{"compound": "HfTiC2", "space_group": "R-3m", "method": "Ziman's formula (on r²SCAN's electron-phonon coupling, with PBEsol's spin-orbit correction)", "relative increase in electron-phonon resistivity with temperature at 300 K in r²SCAN (spin-orbit correction included, if any) [% per K]": 0.518}
{"compound": "Ba2PdSn3", "space_group": "P6/mmm", "system": "spin-orbit: if heavy", "method": "Ziman's formula (on r²SCAN's electron-phonon coupling, with PBEsol's spin-orbit correction)", "relative increase in electron-phonon resistivity with temperature at 300 K in r²SCAN (spin-orbit correction included, if any) [% per K]": 0.341}
{"compound": "Y3Zr2Sb3", "space_group": "P6_3/mcm", "method": "Ziman's formula (on r²SCAN's electron-phonon coupling, with PBEsol's spin-orbit correction)", "relative increase in electron-phonon resistivity with temperature at 300 K in r²SCAN (spin-orbit correction included, if any) [% per K]": 0.360}
{"compound": "Y4HfN5", "space_group": "C2/m", "system": "spin-orbit: if heavy", "method": "Ziman's formula (on r²SCAN's electron-phonon coupling, with PBEsol's spin-orbit correction)", "relative increase in electron-phonon resistivity with temperature at 300 K in r²SCAN (spin-orbit correction included, if any) [% per K]": 0.478}